{"compound": "amorphous Al2O3 with 7.2 OH per nm²", "system": "(dimethylamino)dimethyl(3,3,3-trifluoropropyl)silane adsorbed, 1.11 nm² cell", "method": "r²SCAN+rVV10", "remark": "not checked against measurements; one patch of a glass that a learned potential made; the slab has a lower form", "molecular adsorption energy (negative if bound) [eV]": -1.45}
{"compound": "Rb2Zn5Sb4", "space_group": "Cmcm", "system": "structure optimized with r2SCAN, axes chosen so that c > a > b", "method": "PBEsol + Boltzmann transport with a constant relaxation time", "remark": "the same calculation in r2SCAN missed its lab check on Hall coefficients for a constant mean free path; without dispersion, so weakly bound layers or chains may lie too far apart; its Fermi surface is small, so slight doping could change this greatly; it has a gap, or nearly one, in some functional, so may be no metal; a component's sign depends on the scattering that is assumed; so anisotropic that a polycrystal's value can lie far from the mean", "ordinary weak-field Hall coefficient at 295 K (negative if electron-like) (field along a) [×10⁻¹⁰ m³/C]": -282, "ordinary weak-field Hall coefficient at 295 K (negative if electron-like) (field along b) [×10⁻¹⁰ m³/C]": -214, "ordinary weak-field Hall coefficient at 295 K (negative if electron-like) (field along c) [×10⁻¹⁰ m³/C]": -187, "ordinary weak-field Hall coefficient at 295 K (negative if electron-like) (averaged over directions) [×10⁻¹⁰ m³/C]": -228}
{"compound": "an isolated pair of neutral Ar and Bi atoms", "system": "lowest electronic state found, relative to the separate atoms", "method": "scalar-relativistic Hartree-Fock", "remark": "not checked against measurements; lacks spin-orbit coupling, which matters here", "interaction energy (2.8 Å apart) [eV]": 1.053, "interaction energy (3 Å apart) [eV]": 0.628, "interaction energy (3.25 Å apart) [eV]": 0.327, "interaction energy (3.5 Å apart) [eV]": 0.170, "interaction energy (3.75 Å apart) [eV]": 0.087}
{"compound": "a-InGaZnO (In:Ga:Zn = 1:3:6)", "system": "O atom (bonded to 4 Zn; 2.51 Å from the defect) at an O vacancy holding two H (charge 0; as two H on metals; the missing O was bonded to 1 Ga and 3 Zn; nearest metals Ga at 1.9 Å, Zn at 2.0 Å, Zn at 2.0 Å, Zn at 2.3 Å and Ga at 3.4 Å)", "method": "r2SCAN meta-GGA", "remark": "such values missed their lab check; a learned potential made the glass", "quadrupole coupling C_Q of ¹⁷O [MHz]": -3.06, "field-gradient asymmetry η": 0.51}
{"compound": "an N dangling bond (backed by three Ga) near the interface of Si3N4 on the polar faces of GaN", "system": "0.8 Å into the GaN from interface 2, the N face, (000-1), of GaN against Si3N4, total charge 0, reaction: N-H + H′2 → N-H′ + HH′", "method": "r²SCAN+rVV10", "remark": "one path at one site in one model; more than one step, with one saddle converged; not checked against measurements", "forward barrier [eV]": 1.74, "reverse barrier [eV]": 1.74}
{"compound": "F_i defect in amorphous In-Ga oxide, cation ratio In:Ga = 1:2", "system": "charge -1, as a fluoride ion, with F bonded to Ga at 1.87 Å", "method": "r2SCAN meta-GGA", "remark": "a learned potential made the glass", "highest harmonic wavenumber of the defect's atoms, with the host held [cm-1]": 456, "Bader charge of that F [e]": -0.80}
{"compound": "amorphous Si2N2O substrate exposing 1.7 NH2, 3.4 OH and 3.4 NH sites per square nanometer", "system": "reaction N-H* + Ru(tmm)(CO)3 → N-Ru(CO)3(tmm·H)* (Ru(tmm)(CO)3 = tricarbonyl(trimethylenemethane)ruthenium), 1.18 nm² of surface per supercell", "method": "ωB97M-V//r²SCAN+rVV10", "remark": "not checked against measurements; its edge-sharing tetrahedra may be unusually reactive; one patch of a glass that a learned potential made; the slab has a lower form", "reaction energy (from the separated reactants to the adsorbed products) [eV]": 0.11}
{"compound": "indium gallium zinc oxide", "space_group": "P2/m", "system": "zinc–hydrogen complex (Zn_Ga–H_i), ordered cations, ground-state configuration in each charge state", "method": "HSEsol", "remark": "not checked against measurements", "lowest principal value of the elastic dipole (positive if it expands the crystal) (charge 0) [eV]": 5.3, "middle principal value of the elastic dipole (positive if it expands the crystal) (charge 0) [eV]": 5.8, "highest principal value of the elastic dipole (positive if it expands the crystal) (charge 0) [eV]": 9.1}
{"compound": "3-layer stack of BN in Ab Bc Ca stacking", "system": "site order: bottom to top, uppercase = anion", "method": "HSE06-D3(BJ) on r²SCAN+rVV10 geometries", "remark": "not checked against measurements", "electrostatic potential step (vacuum above minus below) [mV]": 225.5, "out-of-plane 2D polarization (positive upward) [pC/m]": 1.997}
{"compound": "substitutional Cl at the O site in an amorphous HfO2 stack between Ti3AlC(001) electrodes", "system": "d = 1.9 Å from the electrode's outermost plane, interface 1, 1 Al + 2 Hf coordination, 7.2×10¹³ cm^-2", "method": "DFT (PBEsol)", "remark": "one site in one model", "number of Bader electrons that the electrode gains from the defect": 0.21, "Bader charge of the Cl atom [e]": -0.88}
{"compound": "reaction SiH2Cl2* → SiHCl2* + H* on Ni/Si-terminated NiSi(111) precovered with 1.9 acac per nm²", "system": "1.54 nm² cell, acac: acetylacetonate", "method": "rev-vdW-DF2", "remark": "not checked against measurements", "reaction energy (each species adsorbed separately) [eV]": -1.00}
{"compound": "bare, unpassivated (-111) surface of the monoclinic polymorph of HfO2", "system": "C atom (in C9H24HfN3; bonded to 3 H and N; C-N 1.46 Å) of the adsorbed product of the step Hf(NEtMe)4 → Hf(NEtMe)3* + NEtMe*, adsorbed at a surface density of 0.76 × 10¹⁴ per cm²", "method": "r²SCAN+rVV10", "remark": "the product may have lower forms", "shortest bond length C-H [Å]": 1.09, "longest bond length C-H [Å]": 1.10, "height above the adsorbate-free surface's top heavy atom [Å]": 3.1}